We ran r2SCAN, of the electrons alone, at long wavelengths on La₂GeF₂ (P3̄m1) and found that its refractive index is 3.133 and its birefringence is 1.047.